Computed values

| crystal | space group | case | functional | result | measured |
|---|---|---|---|---|---|
| KCs5AsI3 | P2_1/m | - | r²SCAN | density ρ 3.35 g/cm^3; decomposition energy ΔEd (compound minus competing phases) 74 meV per atom; energy of cohesion 2.27 eV/atom | - |
| Au5Ge2As3 | P-1 | - | r2SCAN+rVV10 | density ρ 10.98 g/cm^3; decomposition energy ΔEd (compound minus competing phases) 14 meV per atom; energy of cohesion 3.69 eV/atom; density of states at the Fermi level 0.18 per eV per atom | - |
| Ni2CoW | Pmmn | - | r²SCAN | density ρ 12.90 g/cm^3; decomposition energy ΔEd (compound minus competing phases) 39 meV per atom; energy of cohesion 5.51 eV/atom; density of states at the Fermi level 0.83 per eV per atom | - |
| copper gallium oxide | P-6m2 | - | r2SCAN+U | density ρ 6.61 g/cm^3; density of states at the Fermi level 0.115 per eV per atom | CuGaO2 (R-3m): density = 6.034 g/cm³ (X-ray) |
| CrC3O6 | P-1 | - | r2SCAN+U+rVV10 | density ρ 2.93 g/cm^3; decomposition energy ΔEd (compound minus competing phases) 50 meV per atom | - |
| InHgSe | R-3m | - | r2SCAN+rVV10 | density ρ 7.08 g/cm^3; decomposition energy ΔEd (compound minus competing phases) 71 meV per atom; energy of cohesion 2.38 eV/atom | - |
| Bi4Al4Sc | Pm | - | r2SCAN+rVV10 | density ρ 7.15 g/cm^3; decomposition energy ΔEd (compound minus competing phases) 64 meV per atom; energy of cohesion 3.42 eV/atom; density of states at the Fermi level 0.29 per eV per atom | - |
| ScGe3N5 | P2_1/m | - | r²SCAN | density ρ 4.49 g/cm^3; decomposition energy ΔEd (compound minus competing phases) 188 meV per atom; energy of cohesion 4.82 eV/atom | - |
| Nb5Si2 | Cmmm | - | r²SCAN | density ρ 7.33 g/cm^3; decomposition energy ΔEd (compound minus competing phases) 92 meV per atom; energy of cohesion 6.40 eV/atom; density of states at the Fermi level 0.63 per eV per atom | - |
| wurtzite-derived magnesium germanium nitride | - | - | r2SCAN+rVV10 | density ρ 4.44 g/cm^3; decomposition energy ΔEd (compound minus competing phases) -258 meV per atom; energy of cohesion 4.66 eV/atom | density = 4.41 g/cm³ (X-ray density, X-ray powder diffraction) |
| Au2HfO5 | P21/c | - | r²SCAN | density ρ 10.45 g/cm^3; energy of cohesion 4.90 eV/atom | - |
| VTiAgO5 | P-1 | - | r2SCAN+rVV10 | density ρ 4.97 g/cm^3; decomposition energy ΔEd (compound minus competing phases) 28 meV per atom; energy of cohesion 5.82 eV/atom | - |
| IrTaO5 | P21/c | - | r2SCAN+rVV10 | density ρ 9.49 g/cm^3; decomposition energy ΔEd (compound minus competing phases) 86 meV per atom; energy of cohesion 6.22 eV/atom; density of states at the Fermi level 0.12 per eV per atom | - |
| IrSF | P4_1 | - | r2SCAN+rVV10 | density ρ 9.01 g/cm^3; decomposition energy ΔEd (compound minus competing phases) 214 meV per atom; energy of cohesion 4.64 eV/atom | - |
| WPtCl6 | R-3 | - | r2SCAN+rVV10 | density ρ 5.27 g/cm^3; decomposition energy ΔEd (compound minus competing phases) 112 meV per atom; energy of cohesion 3.67 eV/atom | - |
| Sn2Sr | R-3m | - | r2SCAN+rVV10 | density ρ 5.44 g/cm^3; decomposition energy ΔEd (compound minus competing phases) 5 meV per atom; energy of cohesion 3.58 eV/atom; density of states at the Fermi level 0.09 per eV per atom | - |
| NaSiBO4 | P63 | - | r²SCAN | density ρ 2.92 g/cm^3; decomposition energy ΔEd (compound minus competing phases) 9 meV per atom; energy of cohesion 6.05 eV/atom | - |
| BaCsSi2NH6F22 | P1 | - | r²SCAN | density ρ 2.80 g/cm^3; decomposition energy ΔEd (compound minus competing phases) 21 meV per atom | - |
| TiMg3ScSb4 | C2/c | NSP calculation | r2SCAN+rVV10 | density ρ 5.09 g/cm^3; energy of cohesion 3.36 eV/atom; density of states at the Fermi level 0.453 per eV per atom | - |
| BaGe2O4 | P2_1/c | - | r²SCAN | density ρ 4.86 g/cm^3; decomposition energy ΔEd (compound minus competing phases) 72 meV per atom; energy of cohesion 5.14 eV/atom | - |
| LaYIrO5 | C2/m | - | r²SCAN | density ρ 7.13 g/cm^3; decomposition energy ΔEd (compound minus competing phases) 101 meV per atom; energy of cohesion 6.32 eV/atom | - |
| Tl4Sb4TeS7 | P1 | - | vdW-DF-cx | density ρ 6.23 g/cm^3 | - |
| IrGaMgO5 | P-1 | - | r²SCAN | density ρ 7.50 g/cm^3; energy of cohesion 4.94 eV/atom; density of states at the Fermi level 0.187 per eV per atom | - |
| orthorhombic TiNiSi | Pnma | - | r²SCAN | density ρ 5.75 g/cm^3; decomposition energy ΔEd (compound minus competing phases) -81 meV per atom; energy of cohesion 5.54 eV/atom; density of states at the Fermi level 0.12 per eV per atom | - |